r²SCAN predicts that CsLaPbF6 [P31c] (ordered, space group P3, 100% unlike pairs) has an energy difference ΔE with respect to the P3 arrangement having 60% dissimilar-atom pairs of 14.00 meV atom⁻¹.